{"formula": "glassy InGaZnO4", "case": "Zn atom (neighbours O at 1.89, 2.01 and 2.10 Å; H at 1.66 Å; nearest metal Ga at 3.02 Å; 1.66 Å from the defect) at an O vacancy holding one H (charge -1; as H on metal; the missing O was bonded to 1 Ga and 2 Zn; nearest metals Ga at 1.8 Å, Zn at 2.1 Å, In at 2.5 Å, Zn at 3.0 Å and Zn at 3.4 Å)", "xc": "HSE06 on r2SCAN geometries", "remark": "such values missed their lab check; a learned potential made the glass; metals trap two of the electrons, and in HSE06 such forms are almost never as stable as charge +1; includes a lasting rearrangement of the glass", "⁶⁷Zn quadrupole coupling constant (C_Q) [MHz]": -23.1, "η (EFG)": 0.68}
{"formula": "non-crystalline In–Ga–Zn oxide with [In]:[Ga]:[Zn] = 1:3:6", "case": "Zn atom (bonded to 4 O; 3.80 Å from the defect) at interstitial H (charge +1; as a hydroxyl; nearest metals Zn at 2.2 Å, Zn at 2.4 Å, Zn at 2.4 Å, Ga at 2.6 Å and Zn at 2.8 Å)", "xc": "HSE06 on r2SCAN geometries", "remark": "such values missed their lab check; a learned potential made the glass; includes a lasting rearrangement of the glass; the sign means little, as η is near 1", "⁶⁷Zn quadrupole coupling constant (C_Q) [MHz]": 14.7}
{"formula": "non-crystalline In-Zn oxide of metal composition In:Zn = 1:3", "case": "Zn atom (bonded to 4 O; 3.43 Å from the defect) at an O vacancy holding two H (charge 0; as two H on metals; the missing O was bonded to 3 In and 1 Zn; nearest metals In at 2.1 Å, Zn at 2.1 Å, In at 2.2 Å, In at 2.6 Å and Zn at 2.9 Å)", "xc": "DFT (r2SCAN)", "remark": "such values missed their lab check; a learned potential made the glass", "⁶⁷Zn quadrupole coupling constant (C_Q) [MHz]": 7.8, "η (EFG)": 0.09}
{"formula": "non-crystalline Ga-Zn oxide of metal composition Ga:Zn = 1:2", "case": "Zn atom (bonded to 4 O; 3.14 Å from the defect) at an O vacancy (charge +2; the missing O was bonded to 1 Ga and 3 Zn; nearest metals Ga at 2.1 Å, Zn at 2.2 Å, Zn at 2.4 Å, Zn at 3.1 Å and Zn at 3.1 Å)", "xc": "LAK on r2SCAN geometries", "remark": "such values missed their lab check; a learned potential made the glass; the sign means little, as η is near 1", "⁶⁷Zn quadrupole coupling constant (C_Q) [MHz]": -20.2}
{"formula": "amorphous In-Ga-Zn oxide (In:Ga:Zn = 1:3:2)", "case": "Zn atom (bonded to 4 O; to 5 O without the defect; 2.21 Å from the defect) at an O vacancy holding two H (charge +2; as one H on metal and a hydroxyl; the missing O was bonded to 1 Ga and 3 Zn; nearest metals Ga at 1.7 Å, Zn at 2.1 Å, Zn at 2.2 Å, Zn at 2.7 Å and Ga at 3.0 Å)", "xc": "DFT (r2SCAN)", "remark": "such values missed their lab check; a learned potential made the glass; includes a lasting rearrangement of the glass; the sign means little, as η is near 1", "⁶⁷Zn quadrupole coupling constant (C_Q) [MHz]": 25.2, "η (EFG)": 0.95}
{"formula": "non-crystalline In–Ga–Zn oxide with [In]:[Ga]:[Zn] = 1:1:4", "case": "Zn atom (bonded to 4 O; 2.46 Å from the defect) at interstitial H (charge -1; as H on metal; nearest metals Zn at 1.6 Å, Zn at 2.0 Å, Zn at 2.5 Å, Zn at 2.7 Å and Zn at 3.1 Å)", "xc": "DFT (r2SCAN)", "remark": "such values missed their lab check; a learned potential made the glass; usually not the lowest form at this charge", "⁶⁷Zn quadrupole coupling constant (C_Q) [MHz]": 13.3, "η (EFG)": 0.78}
{"formula": "non-crystalline In–Ga–Zn oxide with [In]:[Ga]:[Zn] = 4:2:3", "case": "Zn atom (bonded to 4 O at 1.90 to 2.24 Å), defect-free, melt-quenched sample 6", "xc": "LAK on r2SCAN geometries", "remark": "such values missed their lab check; a learned potential made the glass; the sign means little, as η is near 1", "⁶⁷Zn quadrupole coupling constant (C_Q) [MHz]": 31.0}
{"formula": "amorphous In-Ga-Zn oxide (In:Ga:Zn = 2:1:1)", "case": "Zn atom (bonded to 4 O; 2.69 Å from the defect) at interstitial H (charge -1; as a hydroxyl; nearest metals In at 2.5 Å, Zn at 2.5 Å, In at 2.6 Å, In at 2.6 Å and Zn at 2.7 Å)", "xc": "LAK on r2SCAN geometries", "remark": "such values missed their lab check; a learned potential made the glass; metals trap two of the electrons, and in HSE06 such forms are almost never as stable as charge +1", "⁶⁷Zn quadrupole coupling constant (C_Q) [MHz]": 34.2}
{"formula": "non-crystalline Ga-Zn oxide of metal composition Ga:Zn = 1:5", "case": "Zn atom (bonded to 3 O; to 4 O without the defect; 2.69 Å from the defect) at an O vacancy (charge +2; the missing O was bonded to 1 Ga and 3 Zn; nearest metals Zn at 2.3 Å, Zn at 2.4 Å, Ga at 2.7 Å, Zn at 2.7 Å and Zn at 3.2 Å)", "xc": "LAK on r2SCAN geometries", "remark": "such values missed their lab check; a learned potential made the glass", "⁶⁷Zn quadrupole coupling constant (C_Q) [MHz]": 52.1}
{"formula": "non-crystalline In–Ga–Zn oxide with [In]:[Ga]:[Zn] = 1:1:2", "case": "Zn atom (bonded to 4 O; 3.87 Å from the defect) at an O vacancy holding one H (charge -1; as H on metal; the missing O was bonded to 2 In and 2 Zn; nearest metals Zn at 1.6 Å, In at 1.9 Å, Zn at 2.3 Å, In at 2.8 Å and Zn at 3.5 Å)", "xc": "HSE06 on r2SCAN geometries", "remark": "such values missed their lab check; a learned potential made the glass; metals trap two of the electrons, and in HSE06 such forms are almost never as stable as charge +1", "⁶⁷Zn quadrupole coupling constant (C_Q) [MHz]": 21.5}
{"formula": "non-crystalline In–Ga–Zn oxide with [In]:[Ga]:[Zn] = 2:1:2", "case": "Zn atom (bonded to 4 O at 1.94 to 2.08 Å), defect-free, melt-quenched sample 4", "xc": "r2SCAN with semicore states", "remark": "such values missed their lab check; a learned potential made the glass", "⁶⁷Zn quadrupole coupling constant (C_Q) [MHz]": -26.9}
{"formula": "non-crystalline In–Ga–Zn oxide with [In]:[Ga]:[Zn] = 3:1:2", "case": "Zn atom (bonded to 4 O at 1.94 to 1.99 Å), defect-free, melt-quenched sample 4", "xc": "HSE06 on r2SCAN geometries", "remark": "such values missed their lab check; a learned potential made the glass", "⁶⁷Zn quadrupole coupling constant (C_Q) [MHz]": 11.7}